Simulation summary

ordered Sn<sub>0.3</sub>Si<sub>0.7</sub> (I-4m2, no. 119) | GFN1-xTB (tight binding) (remark: without LO-TO splitting) | highest zone-center phonon: 436 cm-1